Computed values

Crystal	Case	Theory	Remark	ΔE<sub>B</sub>(Co 2p3/2) relative to the substrate line [eV]
clean Co(0001)	surface Co atom (bonded to 9 Co, and to Ga of the adsorbate; level with the adsorbate-free surface's top heavy atom; one of 3 alike) beside reacted GaCl3 (split into ClGa (on Co) and 2 × Cl (on Co)), 1.19 nm⁻² coverage	RPBE ΔSCF on r2SCAN+rVV10 geometries	its lab check passed, but had no case like this; other products may be lower; about the mean of a spin-split line	-0.15
bare CoSi2(111), ending in a Si-Co-Si trilayer	surface Co atom (bonded to 7 Si, and to In of the adsorbate; 0.6 Å below the adsorbate-free surface's top heavy atom) beside intact adsorbed InMe3, coverage 0.91 per nm²	RPBE ΔSCF on r2SCAN+rVV10 geometries	its lab check passed, but had no case like this; at best metastable, as a reacted form is lower	-0.25